{"formula": "cubic PuIn2", "sg": "Fd-3m", "xc": "HISS", "remark": "doubtful: the average over energy may be far from the value at the Fermi level itself, and can even change the other way", "density of states within about 0.2 eV of the Fermi level [states/eV per atom]": 1.307}
{"formula": "trigonal NaBaVF6", "sg": "P312", "case": "-0.5% biaxial strain in the (0001) plane", "xc": "PBEsol", "net moment [μB/atom]": 0.22}
{"formula": "Pb2NaCuS2F2", "sg": "P-4m2", "xc": "PBEsol", "hole mass (harmonic mean over directions) [m_e]": 1.089}
{"formula": "hexagonal ordered NaSe0.5S0.5", "sg": "P6_3mc", "xc": "HSE06", "volume [Å³/atom]": 23.8}
{"formula": "Sr5PbSe6", "sg": "P-31m", "xc": "r²SCAN", "mean electron mass [m_e]": 1.13}
{"formula": "triclinic C14H12N2Se4", "sg": "P-1", "case": "at 2 GPa", "xc": "r²SCAN+rVV10", "hole mass (harmonic mean over directions) [m_e]": 2.253}
{"formula": "trigonal Tl2S (thallous sulfide)", "sg": "P-3m1", "case": "on the lattice of Tl2Se", "xc": "LDA", "remark": "doubtful: it relaxed to a cell whose proportions differ from the given one's by over 8%", "density of states within about 0.2 eV of the Fermi level [states/eV per atom]": 0.032, "shear modulus (Hill average) [GPa]": 11.64, "Young's modulus (Hill average) [GPa]": 29.39, "elastic constant C11 [GPa]": 44.42, "elastic constant C12 [GPa]": 14.97, "elastic constant C13 [GPa]": 15.56}
{"formula": "trigonal YTaN2", "sg": "P3m1", "case": "P3m1 order with 38% unlike pairs", "xc": "r²SCAN", "density of states within about 0.4 eV of the Fermi level [states/eV per atom]": 0.165, "energy relative to the P63/mmc order [meV/atom]": 117.9}
{"formula": "tetragonal Ba2Nb5O9", "sg": "P4/mmm", "case": "+3% biaxial strain in the (001) plane, other dimensions held", "xc": "WC", "density of states within about 0.4 eV of the Fermi level [states/eV per atom]": 0.220}
{"formula": "tetragonal Y4Au3Zn", "sg": "P4/mmm", "case": "-3% biaxial strain in the (001) plane", "xc": "PBEsol", "volume [Å³/atom]": 21.7}
{"formula": "tetragonal TaPt4Ni4", "sg": "I4/mmm", "xc": "PET-OMat-S (machine-learned potential)", "volume [Å³/atom]": 13.8}
{"formula": "trigonal ordered Mg0.5Cd0.5S", "sg": "P3m1", "case": "+2% biaxial strain in the (10-10) plane", "xc": "HSE06", "mean electron mass [m_e]": 0.22}
{"formula": "hexagonal La5ZnPb3", "sg": "P6_3/mcm", "xc": "HSE12", "density of states within about 0.4 eV of the Fermi level [states/eV per atom]": 0.755}
{"formula": "orthorhombic ordered TlAgSe0.5S0.5", "sg": "Ima2", "xc": "PBEsol", "energy relative to the P4mm order [meV/atom]": 0.170}
{"formula": "rhombohedral LiOH (lithium hydroxide)", "sg": "R3m", "xc": "PBEsol", "computed smallest direct gap [eV]": 4.785}
{"formula": "1T-PtS2", "sg": "P-3m1", "case": "+3% biaxial strain in the (10-10) plane", "xc": "r²SCAN+D3(BJ)", "computed band gap [eV]": 0.68, "observed": "unstrained PtS2 (P-3m1): band gap 0.95 eV"}
{"formula": "rhombohedral CaBi2ZrO6", "sg": "R3", "xc": "QSGW", "computed band gap [eV]": 5.14}
{"formula": "cubic LuRuZn4", "sg": "F-43m", "xc": "rMS-RPBEl", "energy of formation [eV/atom]": -0.30}
{"formula": "monoclinic Rb2LaBiS4", "sg": "P2/m", "xc": "r²SCAN", "hole mass (harmonic mean over directions) [m_e]": 0.719}
{"formula": "hexagonal InBi (indium bismuthide)", "sg": "P-6m2", "xc": "rev-vdW-DF2", "mean Fermi velocity [10⁵ m/s]": 9.274}
{"formula": "orthorhombic ordered Sn0.4Ge0.6S", "sg": "Immm", "xc": "PET-OMAD-S (machine-learned potential)", "volume [Å³/atom]": 20.9}
{"formula": "NiAs-type BeTe", "sg": "P63/mmc", "case": "at 5 GPa", "xc": "HSE03", "computed band gap [eV]": 0.00, "observed": "BeTe (F-43m) at ambient pressure: band gap 2.8 eV"}
{"formula": "orthorhombic ZrMnPt2", "sg": "Pmmm", "case": "+0.5% biaxial strain in the (001) plane", "xc": "r²SCAN", "remark": "not the ground state", "net moment [μB/atom]": 0.00}
{"formula": "beta-NaFeO2-type zinc germanium nitride", "case": "+2% uniaxial strain along [001]", "xc": "PBEsol", "mean electron mass [m_e]": 0.17}
{"formula": "orthorhombic NiPtCu3", "sg": "Imm2", "xc": "rMS-RPBEl", "computed band gap [eV]": 0.00}
{"formula": "rhombohedral LiHgSeH", "sg": "R-3m", "xc": "PBEsol", "volume [Å³/atom]": 17.9}
{"formula": "monoclinic In5AlSb6", "sg": "Pm", "xc": "HSE06", "energy of formation [eV/atom]": -0.23}
{"formula": "Pt3Cu2Al", "sg": "Cmmm", "xc": "SG4", "volume [Å³/atom]": 13.5}
{"formula": "PdAu2In", "sg": "P3m1", "case": "-2.25% uniaxial strain along [11-20], other dimensions held", "xc": "PBEsol", "density of states within about 0.2 eV of the Fermi level [states/eV per atom]": 0.343, "mean Fermi velocity [10⁵ m/s]": 7.667, "energy relative to the unstrained cell [meV/atom]": 3.688, "uniaxial stress, positive in tension [GPa]": -3.016}
{"formula": "orthorhombic NiPd4In", "sg": "Cmmm", "xc": "r²SCAN", "lattice constant a [Å]": 4.009, "lattice constant b [Å]": 11.18, "lattice constant c [Å]": 4.007, "density [g/cm³]": 11.08, "mean distance to the nearest neighbour [Å]": 2.705, "shortest distance from Pd to its first shell of neighbours [Å]": 2.704}
{"formula": "monoclinic ordered Ge0.125Si0.875", "sg": "Cm", "case": "-0.8% biaxial strain in the (010) plane", "xc": "GFN1-xTB (tight binding)", "remark": "doubtful", "mean electron mass [m_e]": 0.32}
{"formula": "orthorhombic Ba7Y3O2", "sg": "Cmmm", "xc": "r²SCAN", "remark": "doubtful: it relaxed to a cell whose proportions differ from the given one's by over 8%", "density of states within about 0.4 eV of the Fermi level [states/eV per atom]": 1.438, "shear modulus (Hill average) [GPa]": 6.78, "Young's modulus (Hill average) [GPa]": 17.66, "Poisson's ratio (Hill average)": 0.303, "longitudinal speed of sound in a polycrystal [km/s]": 2.320, "transverse speed of sound in a polycrystal [km/s]": 1.234}